strontium palladium telluride SrPdTe [No. 187] by r²SCAN+SOC (remark: doubtful: it includes the strain energy of another functional's geometry) -> energy of formation -1.29 eV per atom